Relaxed structures from a DFT study of these cases:
- Si on Ga's site with added H near the interface of Al2O3 on cation-terminated In0.5Ga0.5As(001)
- Si on Ga's site near the interface of Al2O3 on cation-terminated In0.5Ga0.5As(001)

They can include metastable forms and reference structures, such as a clean host or a free molecule. Learned potentials proposed many of the starting structures, and made any amorphous part.

A periodic cell (Al58As48Ga27H3In28O98Si, charge +1, net moment 1 μB), relaxed in HSE06:
263
Lattice="11.849 0 0 0 11.7451 0 0.4268 0.5867 31.418" pbc="T T T"
In 6.516 5.635 0.022
In 0.495 0.103 0.065
Ga 9.09 3.134 0.078
O 7.871 10.583 0.125
Ga 2.665 3.305 0.233
In 11.421 6.608 0.271
In 6.143 0.051 0.455
Ga 2.927 9.165 0.84
Ga 8.972 9.27 0.839
As 4.398 4.732 1.518
As 7.647 1.812 1.648
As 10.262 4.708 1.654
As 1.688 1.669 1.83
As 1.548 7.473 1.819
As 7.534 7.462 1.752
As 10.558 10.775 1.874
As 4.438 10.625 2.007
In 0.055 3.224 3.11
In 5.937 3.267 3.075
Ga 9.026 0.376 3.202
Ga 3.112 6.088 3.172
Ga 8.897 6.074 3.239
In 6.01 8.964 3.281
In 0.094 9.118 3.306
Ga 3.02 0.348 3.391
As 1.692 4.645 4.62
As 7.64 10.557 4.611
As 4.474 1.805 4.718
As 10.313 1.848 4.701
As 7.527 4.633 4.693
As 4.343 7.596 4.724
As 10.312 7.58 4.67
As 1.69 10.55 4.79
In 6.044 0.251 6.124
In 11.882 0.315 6.133
Ga 3.041 3.229 6.141
In 0.109 6.133 6.103
Ga 8.97 9.099 6.104
Ga 8.933 3.238 6.178
In 5.982 6.145 6.153
Ga 3.038 9.084 6.22
As 7.599 1.73 7.642
As 1.645 1.769 7.598
As 4.389 4.687 7.63
As 10.338 4.706 7.614
As 1.653 7.606 7.642
As 7.581 7.666 7.583
As 4.427 10.567 7.637
As 10.321 10.554 7.61
Ga 2.999 0.289 9.038
Ga 8.978 6.224 9.021
Ga 8.972 0.265 9.088
In 5.997 3.22 9.073
In 11.91 3.218 9.091
Ga 3.032 6.146 9.085
In 6.001 9.088 9.107
In 11.902 9.088 9.085
As 4.349 1.764 10.497
As 7.602 4.774 10.469
As 1.639 10.569 10.547
As 10.332 1.728 10.585
As 1.643 4.713 10.559
As 4.41 7.59 10.567
As 10.338 7.615 10.589
As 7.617 10.541 10.585
In 5.941 0.277 11.915
Ga 8.982 3.334 11.904
Ga 3.022 3.245 11.975
In 6.031 6.147 12.05
Ga 2.992 9.053 11.961
In 11.943 0.289 12.079
In 11.925 6.146 12.085
Ga 8.935 9.035 12.053
As 7.26 2.145 13.16
As 4.403 10.497 13.366
As 1.688 1.814 13.489
As 10.356 4.622 13.547
As 4.377 4.696 13.478
As 1.659 7.646 13.547
As 7.659 7.548 13.579
As 10.393 10.435 13.559
H 8.53 1.097 14.179
Ga 3.094 12.007 14.763
Ga 3.041 6.145 14.933
In 6.034 9.135 14.862
In 11.948 3.189 15.078
In 5.885 3.286 15.058
Ga 9.037 6.047 15.078
In 11.864 8.932 15.132
Si 9.241 11.815 15.089
As 1.643 10.686 16.232
As 7.55 10.749 16.305
As 4.525 1.462 16.354
As 4.539 7.575 16.374
As 10.451 1.491 16.543
As 7.654 4.527 16.542
As 1.772 4.69 16.488
As 10.411 7.391 16.712
Ga 2.941 9.043 17.439
Ga 8.812 9.072 17.538
Ga 3.089 2.906 17.66
In 6.432 6.443 17.817
Ga 8.868 2.767 17.99
In 0.531 0.428 18.095
O 1.556 7.996 18.159
In 6.081 0.434 18.331
In 0.558 6.17 18.335
O 7.382 8.176 18.386
O 1.638 2.128 18.607
O 7.858 1.476 18.937
H 9.747 3.626 18.941
O 4.359 3.339 18.955
O 2.843 10.019 19.102
O 8.787 10.158 19.122
O 3.384 6.017 19.527
O 4.337 0.716 19.613
Al 1.38 8.965 19.605
O 5.77 10.3 19.64
O 0.752 4.622 19.786
Al 4.598 4.84 19.81
O 6.084 5.839 19.792
Al 7.25 9.313 19.76
O 11.535 9.338 19.83
O 11.696 11.762 19.985
Al 1.183 2.957 20.1
Al 10.229 10.645 20.148
Al 4.064 10.801 20.158
O 11.848 6.966 20.47
Al 4.406 2.254 20.607
Al 8.049 1.474 20.77
O 11.496 2.502 20.828
O 6.31 2.206 20.896
Al 3.132 6.809 21.016
O 2.315 8.322 20.954
O 9.607 0.486 21.118
O 2.639 2.937 21.105
O 7.222 8.221 21.186
Al 0.494 5.518 21.269
Al 11.048 8.34 21.339
O 4.792 4.021 21.388
Al 6.235 6.717 21.368
O 9.63 9.527 21.404
O 8.608 3.099 21.489
Al 11.458 0.857 21.665
O 3.235 10.623 21.802
Al 6.746 3.686 21.915
O 7.381 11.928 21.927
Al 10.332 3.287 21.952
O 2.157 5.661 22.005
O 4.591 6.925 21.987
O 4.348 1.189 22.184
O 10.992 4.911 22.241
O 1.292 0.929 22.398
O 6.969 5.436 22.352
Al 3.1 4.086 22.457
O 9.936 7.386 22.459
Al 8.535 8.548 22.491
O 0.382 9.051 22.516
Al 2.199 9.252 22.472
Al 6.025 1.081 22.631
Al 9.019 11.491 22.816
Al 2.91 12.103 22.835
O 10.901 11.429 23.022
O 11.047 2.304 23.245
O 6.57 2.685 23.356
Al 10.31 6.037 23.502
O 1.639 3.748 23.615
O 2.922 8.099 23.629
O 4.195 4.756 23.703
O 8.588 9.956 23.657
Al 1.087 2.059 23.804
Al 3.842 6.56 23.819
O 7.639 7.684 23.819
Al 11.847 10.217 23.813
O 8.883 1.161 23.953
Al 7.309 5.985 24.044
O 1.834 10.33 24.056
O 8.982 5.176 24.24
O 6.218 0.456 24.387
O 2.835 1.287 24.368
O 11.789 6.362 24.44
Al 7.379 1.771 24.605
Al 1.217 5.112 24.735
O 5.318 6.813 24.738
Al 10.345 1.684 24.918
Al 8.208 8.937 25.09
Al 2.439 8.976 25.091
O 12.123 1.461 25.24
O 6.83 4.783 25.242
O 2.664 5.944 25.25
O 11.061 9.555 25.233
Al 5.071 4.658 25.251
O 6.391 9.547 25.394
O 9.508 7.561 25.54
Al 8.569 4.145 25.718
Al 11.438 7.772 25.705
O 10.273 3.366 25.786
Al 3.729 1.471 25.896
Al 5.431 8.163 25.899
Al 6.119 11.226 25.871
O 4.654 3.036 25.971
O 7.875 2.521 26.058
O 1.281 8.315 26.205
O 3.762 8.762 26.208
O 9.781 0.504 26.286
O 1.065 4.313 26.313
O 4.616 11.819 26.547
O 8.629 9.7 26.68
Al 10.319 10.509 26.694
Al 0.77 1.055 26.846
O 4.557 5.366 26.905
Al 2.648 5.112 27.023
O 2.424 1.493 27.127
Al 11.451 3.671 27.095
O 11.168 6.576 27.052
Al 9.404 6.66 27.051
O 6.602 7.474 27.082
O 12.126 11.182 27.058
O 6.984 12.06 27.217
O 8.745 5.055 27.253
Al 8.492 1.294 27.381
Al 2.632 8.101 27.59
Al 4.877 3.675 27.739
O 11.58 2.075 27.875
O 1.947 6.462 27.98
Al 7.662 8.845 28.025
Al 5.624 6.34 28.127
O 3.128 3.818 28.21
O 10.852 9.46 28.206
Al 12.138 6.213 28.447
O 4.196 7.569 28.395
O 6.092 9.708 28.436
Al 5.443 12.128 28.357
O 4.936 2.107 28.475
O 8.788 2.685 28.531
O 6.282 4.628 28.474
O 8.891 7.474 28.46
Al 0.397 10.416 28.609
Al 8.022 4.235 28.72
O 11.776 4.502 28.686
O 1.993 9.535 28.674
Al 3.106 1.964 28.761
O 9.262 12.076 28.84
O 3.741 11.913 29.142
Al 10.613 1.392 29.237
Al 5.22 8.569 29.419
Al 10.016 8.483 29.451
O 8.47 9.518 29.5
O 11.467 7.196 29.678
Al 3.055 10.481 29.749
O 11.79 11.766 29.719
O 6.195 7.114 29.751
Al 8.088 11.168 29.779
O 6.534 12.036 29.835
O 1.739 2.133 29.918
Al 0.652 3.534 30.019
O 8.32 4.759 30.44
O 10.9 2.68 30.56
O 4.201 9.383 30.572
H 4.145 3.246 30.688
O 1.496 4.641 31.073
O 10.45 8.793 31.181
O 2.165 10.781 31.233

A periodic cell (Al58As48Ga27H3In28O98Si, charge +1, net moment 1 μB), relaxed in HSE06:
263
Lattice="11.849 0 0 0 11.7451 0 0.4268 0.5867 31.418" pbc="T T T"
In 6.508 5.623 0.019
In 0.488 0.098 0.058
Ga 9.086 3.125 0.084
O 7.862 10.566 0.125
Ga 2.656 3.298 0.23
In 11.419 6.587 0.268
In 6.136 0.034 0.46
Ga 2.917 9.149 0.834
Ga 8.962 9.251 0.837
As 4.391 4.715 1.516
As 7.646 1.79 1.652
As 10.258 4.692 1.658
As 1.68 1.655 1.826
As 7.526 7.443 1.752
As 1.542 7.454 1.816
As 10.55 10.755 1.868
As 4.43 10.603 2.007
In 0.045 3.2 3.114
In 5.928 3.241 3.068
Ga 9.02 0.341 3.208
Ga 3.102 6.064 3.172
Ga 8.886 6.051 3.238
In 5.997 8.938 3.282
In 0.079 9.095 3.301
Ga 3.008 0.326 3.386
As 1.685 4.617 4.626
As 7.632 10.515 4.622
As 4.466 1.778 4.712
As 10.31 1.813 4.702
As 7.516 4.603 4.686
As 4.334 7.568 4.727
As 10.302 7.552 4.669
As 1.677 10.525 4.782
In 6.029 0.217 6.118
In 11.88 0.285 6.142
Ga 3.038 3.197 6.145
In 0.095 6.105 6.103
Ga 8.954 9.044 6.121
Ga 8.919 3.199 6.167
In 5.969 6.105 6.151
Ga 3.018 9.055 6.212
As 1.655 1.732 7.611
As 7.58 1.7 7.633
As 4.383 4.653 7.64
As 10.326 4.656 7.6
As 1.643 7.575 7.641
As 7.574 7.587 7.608
As 4.407 10.535 7.628
As 10.306 10.52 7.602
Ga 8.948 0.227 9.071
Ga 3.007 0.253 9.064
In 5.986 3.18 9.085
In 11.913 3.195 9.08
Ga 3.019 6.114 9.088
Ga 8.958 6.112 9.051
In 5.967 9.033 9.078
In 11.885 9.056 9.076
As 4.356 1.736 10.539
As 10.333 1.693 10.547
As 10.323 7.547 10.548
As 1.622 10.535 10.549
As 7.568 10.501 10.534
As 1.632 4.685 10.566
As 7.601 4.651 10.555
As 4.393 7.552 10.573
In 5.947 0.234 11.942
Ga 2.996 3.215 11.995
Ga 9.002 3.187 11.991
Ga 2.967 9.019 11.962
Ga 8.891 8.965 11.95
In 11.915 0.267 12.059
In 6.019 6.106 12.05
In 11.907 6.123 12.081
As 7.549 1.725 13.417
As 10.244 10.431 13.416
As 4.352 10.486 13.366
As 1.627 1.811 13.509
As 4.404 4.629 13.487
As 10.341 4.614 13.557
As 1.623 7.642 13.555
As 7.621 7.552 13.553
Si 8.802 11.865 14.633
Ga 3.046 12.005 14.769
Ga 3.083 6.157 14.931
In 5.996 9.14 14.855
In 5.947 3.156 15.016
In 12.008 3.319 15.117
Ga 9.006 6.067 15.056
In 11.761 8.991 15.078
H 9.8 0.95 15.476
As 1.542 10.722 16.22
As 7.498 10.78 16.248
As 4.499 1.447 16.36
As 4.507 7.622 16.373
As 7.588 4.57 16.504
As 1.849 4.754 16.515
As 10.386 7.413 16.687
As 10.632 1.999 16.924
Ga 2.887 9.092 17.404
Ga 8.807 9.125 17.495
Ga 3.126 2.937 17.675
In 6.399 6.494 17.799
In 0.551 0.487 18.144
Ga 8.767 3.015 18.145
O 1.546 8.024 18.159
In 6.087 0.479 18.333
In 0.565 6.196 18.34
O 7.372 8.228 18.345
O 1.724 2.141 18.657
O 7.855 1.54 18.947
O 4.405 3.36 18.962
O 2.828 10.063 19.08
O 8.788 10.194 19.094
H 9.325 4 19.209
O 3.394 6.03 19.53
O 4.349 0.745 19.62
Al 1.378 9 19.6
O 5.773 10.328 19.627
Al 7.254 9.339 19.741
O 0.759 4.64 19.787
Al 4.619 4.865 19.816
O 6.095 5.877 19.782
O 11.523 9.346 19.811
O 11.726 11.755 20.026
Al 1.202 2.981 20.116
Al 10.232 10.664 20.141
Al 4.064 10.826 20.144
O 11.85 6.98 20.465
Al 4.418 2.279 20.619
Al 8.051 1.491 20.783
O 11.503 2.519 20.822
O 6.315 2.222 20.92
O 2.323 8.346 20.94
Al 3.138 6.831 21.013
O 9.611 0.502 21.113
O 2.655 2.966 21.121
O 7.228 8.245 21.169
Al 0.498 5.536 21.27
Al 11.046 8.356 21.326
O 4.809 4.049 21.394
Al 6.245 6.74 21.363
O 9.626 9.545 21.389
O 8.611 3.102 21.53
Al 11.466 0.873 21.673
O 3.237 10.643 21.792
Al 6.753 3.704 21.936
O 7.386 11.942 21.934
Al 10.34 3.302 21.956
O 2.162 5.685 22.007
O 4.599 6.945 21.984
O 4.353 1.208 22.192
O 10.997 4.928 22.244
O 1.3 0.951 22.402
O 6.976 5.459 22.352
Al 3.108 4.112 22.463
O 9.94 7.406 22.453
Al 8.537 8.568 22.481
O 0.385 9.072 22.5
Al 2.203 9.27 22.463
Al 6.03 1.099 22.637
Al 9.023 11.508 22.816
Al 2.916 12.119 22.835
O 10.903 11.446 23.028
O 11.058 2.315 23.244
O 6.566 2.704 23.376
Al 10.311 6.058 23.5
O 1.647 3.767 23.619
O 2.926 8.114 23.62
O 4.204 4.774 23.709
O 8.596 9.971 23.653
Al 1.099 2.076 23.81
Al 3.853 6.579 23.821
O 7.645 7.703 23.81
Al 11.85 10.228 23.807
O 8.886 1.176 23.957
Al 7.306 6.008 24.047
O 1.836 10.342 24.05
O 8.984 5.196 24.241
O 6.223 0.467 24.391
O 2.84 1.296 24.374
O 11.793 6.38 24.435
Al 7.382 1.782 24.614
Al 1.222 5.132 24.735
O 5.333 6.835 24.732
Al 10.353 1.694 24.915
Al 2.443 8.989 25.084
Al 8.216 8.951 25.085
O 12.13 1.477 25.244
O 6.837 4.796 25.242
O 11.066 9.564 25.228
Al 5.081 4.654 25.251
O 2.67 5.963 25.25
O 6.399 9.558 25.395
O 9.512 7.571 25.536
Al 8.574 4.157 25.713
Al 11.443 7.784 25.702
O 10.278 3.377 25.779
Al 3.733 1.475 25.901
Al 5.437 8.177 25.901
Al 6.123 11.235 25.872
O 4.662 3.037 25.972
O 7.879 2.534 26.067
O 1.287 8.327 26.2
O 3.767 8.776 26.2
O 9.787 0.513 26.285
O 1.071 4.328 26.311
O 4.619 11.822 26.552
O 8.637 9.709 26.677
Al 10.326 10.517 26.693
Al 0.775 1.064 26.849
O 4.566 5.37 26.899
Al 2.656 5.122 27.022
O 11.174 6.585 27.046
Al 9.411 6.665 27.045
O 2.429 1.5 27.132
Al 11.457 3.68 27.09
O 6.612 7.481 27.079
O 12.13 11.19 27.055
O 6.986 12.069 27.217
O 8.755 5.059 27.253
Al 8.498 1.296 27.379
Al 2.637 8.111 27.582
Al 4.884 3.679 27.739
O 11.583 2.085 27.874
O 1.954 6.472 27.977
Al 7.671 8.848 28.021
Al 5.634 6.343 28.119
O 3.136 3.828 28.209
O 10.86 9.464 28.204
Al 12.144 6.218 28.441
O 4.205 7.576 28.38
O 6.102 9.709 28.438
Al 5.445 12.135 28.359
O 4.94 2.113 28.476
O 8.815 2.687 28.534
O 6.293 4.629 28.467
O 8.897 7.477 28.455
Al 0.4 10.425 28.607
Al 8.034 4.235 28.717
O 11.779 4.509 28.682
O 1.998 9.543 28.667
Al 3.11 1.973 28.766
O 9.259 12.075 28.838
O 3.746 11.919 29.148
Al 10.6 1.409 29.23
Al 10.024 8.482 29.448
Al 5.224 8.569 29.415
O 8.479 9.519 29.497
O 6.194 7.11 29.749
O 11.475 7.198 29.673
Al 3.058 10.485 29.747
O 11.785 11.775 29.713
Al 8.087 11.166 29.778
O 6.535 12.038 29.836
O 1.738 2.139 29.917
Al 0.647 3.538 30.016
O 8.318 4.75 30.442
O 10.898 2.684 30.561
O 4.2 9.379 30.567
H 4.133 3.235 30.684
O 1.489 4.644 31.074
O 10.444 8.774 31.184
O 2.16 10.774 31.229

A periodic cell (Al58As48Ga27H3In28O98Si), relaxed in HSE06:
263
Lattice="11.849 0 0 0 11.7451 0 0.4268 0.5867 31.418" pbc="T T T"
In 6.51 5.636 0.026
In 0.5 0.101 0.073
Ga 9.086 3.129 0.077
O 7.872 10.579 0.125
Ga 2.668 3.303 0.24
In 11.417 6.605 0.273
In 6.145 0.046 0.463
Ga 2.928 9.159 0.844
Ga 8.969 9.264 0.843
As 4.401 4.725 1.528
As 7.656 1.802 1.659
As 10.265 4.699 1.656
As 1.692 1.665 1.835
As 1.549 7.466 1.823
As 7.536 7.456 1.759
As 10.562 10.763 1.878
As 4.442 10.613 2.014
In 0.056 3.214 3.126
In 5.943 3.257 3.088
Ga 9.038 0.359 3.223
Ga 3.112 6.078 3.188
Ga 8.9 6.064 3.248
In 6.014 8.954 3.3
In 0.095 9.108 3.321
Ga 3.024 0.338 3.4
As 1.697 4.629 4.638
As 7.652 10.534 4.631
As 4.481 1.79 4.726
As 10.329 1.829 4.721
As 7.534 4.621 4.702
As 4.35 7.58 4.739
As 10.317 7.563 4.682
As 1.695 10.54 4.799
In 6.054 0.238 6.139
In 0.109 6.116 6.127
Ga 8.976 9.067 6.14
In 11.905 0.303 6.174
Ga 3.051 3.211 6.165
Ga 8.938 3.219 6.194
In 5.99 6.127 6.179
Ga 3.041 9.071 6.236
As 1.681 1.749 7.64
As 10.344 4.677 7.63
As 7.594 7.621 7.625
As 4.444 10.547 7.643
As 10.327 10.537 7.625
As 7.6 1.72 7.654
As 4.401 4.665 7.653
As 1.659 7.589 7.654
Ga 3.057 0.271 9.09
Ga 8.975 0.253 9.108
In 6.009 3.205 9.115
In 11.918 3.196 9.12
Ga 3.037 6.128 9.107
Ga 8.981 6.156 9.082
In 6.003 9.067 9.127
In 11.911 9.074 9.107
As 1.672 10.549 10.547
As 4.412 1.739 10.577
As 10.338 1.706 10.591
As 1.653 4.696 10.578
As 7.615 4.7 10.561
As 4.418 7.564 10.584
As 10.34 7.589 10.593
As 7.608 10.529 10.586
In 6.015 0.264 12.035
Ga 3.022 3.22 12.009
Ga 8.973 3.222 12.026
Ga 3.005 9.036 11.98
Ga 8.921 9.007 12.047
In 11.934 0.236 12.076
In 6.04 6.138 12.089
In 11.928 6.135 12.102
As 4.394 10.485 13.393
As 1.637 1.817 13.49
As 7.572 1.81 13.503
As 4.417 4.643 13.498
As 10.326 10.439 13.501
As 10.351 4.636 13.563
As 1.655 7.645 13.56
As 7.619 7.586 13.609
H 10.304 1.463 13.73
Si 9.357 0.621 14.584
Ga 3.067 0.283 14.742
Ga 3.077 6.144 14.938
In 6.072 9.246 14.961
In 5.931 3.19 15.063
In 11.937 3.233 15.125
Ga 9.019 6.073 15.071
In 11.805 8.964 15.11
As 1.601 10.704 16.208
As 7.654 10.947 16.18
As 4.479 1.449 16.359
As 4.533 7.617 16.36
As 10.367 1.602 16.534
As 7.627 4.555 16.536
As 1.787 4.73 16.495
As 10.364 7.438 16.708
Ga 2.913 9.067 17.415
Ga 8.754 9.191 17.454
Ga 3.075 2.921 17.642
In 6.417 6.48 17.792
In 0.458 0.477 18.028
Ga 8.832 2.833 18.019
In 6.139 0.348 18.238
O 1.542 8.014 18.157
In 0.51 6.204 18.305
O 7.38 8.214 18.337
O 1.616 2.137 18.586
O 7.841 1.511 18.944
O 4.35 3.349 18.945
H 9.671 3.7 19.001
O 2.84 10.037 19.088
O 8.768 10.183 19.113
O 3.392 6.034 19.516
O 4.389 0.713 19.589
Al 1.385 8.994 19.594
Al 7.251 9.305 19.739
O 5.759 10.26 19.656
O 0.74 4.638 19.763
Al 4.6 4.853 19.789
O 6.086 5.854 19.778
O 11.542 9.361 19.843
O 11.664 11.787 19.937
Al 1.175 2.973 20.076
Al 10.214 10.653 20.124
Al 4.077 10.809 20.136
O 11.827 6.976 20.463
Al 4.418 2.257 20.567
Al 8.039 1.49 20.759
O 11.496 2.515 20.828
O 6.308 2.226 20.913
O 2.308 8.334 20.947
Al 3.13 6.823 21
O 9.602 0.5 21.117
O 2.632 2.945 21.083
Al 0.489 5.529 21.247
O 7.234 8.214 21.172
Al 11.046 8.355 21.332
O 4.785 4.04 21.373
Al 6.232 6.723 21.351
O 9.624 9.54 21.394
O 8.604 3.11 21.502
Al 11.453 0.855 21.627
O 3.228 10.638 21.79
Al 10.33 3.297 21.948
Al 6.745 3.702 21.916
O 7.379 11.949 21.931
O 2.153 5.672 21.99
O 4.588 6.938 21.98
O 4.342 1.213 22.168
O 10.993 4.922 22.233
O 6.966 5.452 22.35
O 1.281 0.937 22.382
Al 3.104 4.093 22.429
O 9.936 7.402 22.463
Al 8.532 8.559 22.48
O 0.379 9.057 22.517
Al 2.197 9.265 22.463
Al 6.019 1.11 22.613
Al 9.017 11.505 22.803
Al 2.908 12.126 22.808
O 10.903 11.443 23.011
O 11.043 2.332 23.256
O 6.563 2.709 23.364
Al 10.313 6.044 23.49
O 1.642 3.754 23.603
O 2.921 8.108 23.622
O 8.588 9.968 23.65
O 4.191 4.765 23.692
Al 1.071 2.07 23.785
Al 3.844 6.57 23.797
O 7.638 7.698 23.819
Al 11.844 10.229 23.805
O 8.883 1.166 23.956
Al 7.309 5.999 24.038
O 1.826 10.333 24.058
O 8.983 5.19 24.24
O 6.209 0.473 24.381
O 2.83 1.29 24.355
O 11.787 6.367 24.438
Al 7.377 1.781 24.595
Al 1.219 5.116 24.72
O 5.314 6.824 24.73
Al 10.343 1.697 24.913
Al 2.434 8.98 25.083
Al 8.21 8.951 25.082
O 12.122 1.469 25.234
Al 5.068 4.667 25.238
O 6.828 4.799 25.24
O 2.663 5.95 25.243
O 11.059 9.566 25.23
O 6.389 9.56 25.393
O 9.507 7.575 25.543
Al 8.564 4.156 25.715
Al 11.435 7.778 25.698
O 10.268 3.374 25.793
Al 3.726 1.476 25.879
Al 5.429 8.172 25.889
Al 6.118 11.241 25.862
O 4.648 3.045 25.963
O 7.87 2.53 26.051
O 1.278 8.321 26.203
O 3.759 8.767 26.203
O 9.783 0.515 26.289
O 1.064 4.32 26.304
O 4.616 11.83 26.544
O 8.628 9.712 26.676
Al 10.32 10.518 26.688
Al 0.773 1.061 26.835
O 4.554 5.374 26.897
Al 2.646 5.119 27.011
Al 9.402 6.668 27.048
O 2.426 1.498 27.119
Al 11.454 3.676 27.092
O 11.165 6.582 27.05
O 6.596 7.485 27.079
O 12.128 11.189 27.056
O 6.984 12.066 27.216
O 8.736 5.067 27.252
Al 8.491 1.307 27.378
Al 2.632 8.106 27.583
Al 4.873 3.682 27.73
O 11.585 2.078 27.873
O 1.947 6.466 27.974
Al 7.661 8.856 28.019
Al 5.619 6.348 28.121
O 3.124 3.825 28.201
O 10.854 9.466 28.202
Al 12.138 6.218 28.443
O 4.193 7.575 28.394
O 6.092 9.714 28.44
Al 5.445 12.137 28.354
O 4.935 2.115 28.47
O 8.767 2.696 28.526
O 6.274 4.637 28.472
O 8.888 7.483 28.457
Al 0.402 10.417 28.603
Al 8.012 4.246 28.718
O 11.78 4.506 28.684
O 1.997 9.539 28.672
Al 3.106 1.969 28.753
O 9.265 12.09 28.845
O 3.743 11.917 29.14
Al 10.632 1.385 29.238
Al 10.016 8.489 29.447
Al 5.221 8.572 29.418
O 8.474 9.53 29.491
O 11.47 7.2 29.676
Al 3.059 10.485 29.75
O 11.8 11.762 29.721
O 6.192 7.116 29.751
Al 8.091 11.178 29.779
O 6.535 12.044 29.837
O 1.74 2.133 29.913
Al 0.655 3.536 30.016
O 8.316 4.76 30.441
O 10.902 2.679 30.554
O 4.202 9.384 30.572
H 4.142 3.246 30.688
O 1.5 4.639 31.073
O 10.445 8.79 31.179
O 2.171 10.782 31.236
